Task: estimate the r²SCAN+rVV10 result for the reaction Ti-O + H2 → Ti-H + H-O of one molecule with one Ti-O bond in a-TiO2 (with the unreacted molecule adjacent to a single typical 1.92 Å bond, target Ti 6-fold coordinated by O, leaving O 3-fold by Ti at 97° and 155° to the bond) (remark: a learned potential made the glass; other bonds change too).
Answer: Ti–O distance for the scissile bond (attacked to departing atom) 1.97 Å, Ti–H attack distance (target atom to the attacking atom of the molecule) 2.14 Å, H–H separation between the attacking and transferring atoms of the molecule 0.75 Å and O(leaving)–H(transferred) distance 2.10 Å

Task: estimate the PBE0-D3(BJ)/SMD//B3LYP-D4 with no outer waters result for the aqueous conversion of [Cd(OH)3(H2O)]⁻ (distorted tetrahedral, singlet) to [Cd(OH)3]⁻ (trigonal planar, singlet) (balancing H2O in the liquid state) (remark: not checked against measurements).
Answer: ΔG⦵ at 25 °C -1.1 kJ/mol